{"compound": "spinel-type potassium tetracyanozincate", "method": "B3LYP", "bulk modulus [GPa]": 17}
{"compound": "NaAl11O17", "space_group": "P63/mmc", "method": "optB86b-vdW", "bulk modulus [GPa]": 156, "measured": "bulk modulus 150 GPa (β-Al2O3)"}